First-principles data

Calculations on Ag2SnSTeSe (space group Cc) with optPBE-vdW yield a formation energy per atom of -0.20 eV per atom.

Calculations on Ag$_2$AsS$_3$ (space group Imm2, No. 44) with MACE-MPA-0 (machine-learned potential) yield a formation energy per atom of -0.10 eV per atom.

With SevenNet-0+D3(BJ) (machine-learned potential), we obtain for ordered MgZr$_{0.5}$Ti$_{1.5}$O$_5$ (space group Cm, No. 8) a formation energy per atom of -3.09 eV per atom.

Calculations on Bi$_2$CdCaCs$_2$ (space group P-4m2, No. 115) with PET-OMAD-S (machine-learned potential) yield a formation energy per atom of -0.58 eV per atom.

Calculations on In$_2$MoTi$_3$ (space group P4/mmm, No. 123) with LDA (remark: doubtful: it includes the strain energy of another functional's geometry) yield a formation energy per atom of -0.26 eV per atom.

With LDA, we obtain for Co$_5$Ru (space group Cmmm, No. 65) (remark: doubtful: it includes the strain energy of another functional's geometry) a formation energy per atom of 0.19 eV per atom.

Calculations on ordered Zr$_{0.5}$Ti$_{2.5}$Sn (space group I4/mmm, No. 139) with OFR2 yield a formation energy per atom of -0.29 eV per atom.

With MACE-MPA-0 (machine-learned potential), we obtain for ordered HgS$_{0.5}$Se$_{0.5}$ (space group I-42d, No. 122) a formation energy per atom of -0.18 eV per atom.

Calculations on PbK$_2$Sb$_2$ (space group Ibam, No. 72) with r2SCAN yield a formation energy per atom of -0.37 eV per atom.

Calculations on PdCs$_2$F$_6$ (space group P-3m1, No. 164) with SevenNet-l3i5 (machine-learned potential) yield a formation energy per atom of -2.15 eV per atom.

With r2SCAN, we obtain for Ca2LaNbO6 (space group I4/m) a formation energy per atom of -3.22 eV per atom.

Calculations on HfTi2SiO8 (space group Cmm2) with PBEsol yield a formation energy per atom of -3.06 eV per atom.

With optB86b-vdW, we obtain for MnCu$_2$GeSe$_3$Te (space group Cm, No. 8) (remark: doubtful: it includes the strain energy of another functional's geometry) a formation energy per atom of -0.18 eV per atom.

With PET-OMat-S (machine-learned potential), we obtain for ordered In$_{0.2}$Ga$_{0.4}$Al$_{0.4}$N (space group Cm, No. 8) a formation energy per atom of -0.75 eV per atom.

With r2SCAN, we obtain for AlTlZnSe$_3$Te (space group P1, No. 1) a formation energy per atom of -0.62 eV per atom.

Calculations on Cu$_2$CaSiP (space group I4mm, No. 107) with PET-OMat-S (machine-learned potential) yield a formation energy per atom of -0.54 eV per atom.

With mBEEF, we obtain for InAgSiTe$_4$ (space group I-4, No. 82) a formation energy per atom of -0.26 eV per atom.

With r2SCAN, we obtain for gamma-TaNO a formation energy per atom of -2.16 eV per atom.

With r2SCAN, we obtain for HfSnPtS6 (space group P312) (remark: doubtful: it includes the strain energy of another functional's geometry) a formation energy per atom of -0.87 eV per atom.

Calculations on K2LiAgThO4 (space group Cm) with MACE-MPA-0 (machine-learned potential) yield a formation energy per atom of -2.11 eV per atom.

Calculations on cubic GaAs with PBEsol yield a formation energy per atom of -0.32 eV per atom. Experimentally, it has a formation enthalpy of -74 kJ/mol (zincblende).

With PBEsol, we obtain for Na2ScBO4 (space group I-4) a formation energy per atom of -2.46 eV per atom.

With optB88-vdW, we obtain for ordered HgS$_{0.25}$Se$_{0.25}$Te$_{0.5}$ (space group I-42m, No. 121) a formation energy per atom of -0.25 eV per atom.

Calculations on Ta2VC3 (space group P-3m1) with PET-OMAD-S (machine-learned potential) yield a formation energy per atom of -0.61 eV per atom.

Calculations on NiGeN$_2$ (space group P6$_3$/mmc, No. 194) with PBEsol yield a formation energy per atom of 0.43 eV per atom.

With PBEsol+SOC, we obtain for SnHgN$_2$ (space group I-42d, No. 122) a formation energy per atom of 0.44 eV per atom.

With SCAN+rVV10, we obtain for YBiO3 (space group R3c) a formation energy per atom of -2.58 eV per atom.

With r²SCAN+rVV10, we obtain for Ag$_2$Sb$_2$O$_7$ (space group C2/m, No. 12) a formation energy per atom of -0.85 eV per atom.

Calculations on ordered Hg$_{0.5}$Mg$_{0.5}$Se (space group Pmc2$_1$, No. 26) with r2SCAN yield a formation energy per atom of -0.85 eV per atom.

Calculations on MgGeTe$_2$ (space group R-3m, No. 166) with r²SCAN-L yield a formation energy per atom of -0.44 eV per atom.

Calculations on SnIr$_3$V$_2$ (space group P4/mmm, No. 123) with MACE-MPA-0 (machine-learned potential) yield a formation energy per atom of -0.26 eV per atom.

Calculations on NiAs-type MgSe (space group P63/mmc) with RPA@r²SCAN yield a formation energy per atom of -1.51 eV per atom. As measured, MgSe (phase not stated) has a formation enthalpy of -272.9 kJ/mol.